Crystal, Space group, Theory, Result
LiErO2, P21/c, r²SCAN, mean Bader basin volume (Li) 3.4 Å³; mean Bader basin volume (Er) 12.8 Å³; mean Bader basin volume (O) 16.8 Å³
defect chalcopyrite Ga2ZnTe4, #82, r2SCAN+rVV10, mean Bader basin volume (Zn) 17.1 Å³; mean Bader basin volume (Ga) 18.0 Å³; mean Bader basin volume (Te) 39.3 Å³
Pb4Th5, #193, r²SCAN, mean Bader basin volume (Th) 28.1 Å³; mean Bader basin volume (Pb) 34.3 Å³
Y6SbS4, #63, r²SCAN, mean Bader basin volume (Y) 17.3 Å³; mean Bader basin volume (Sb) 42.5 Å³; mean Bader basin volume (S) 27.1 Å³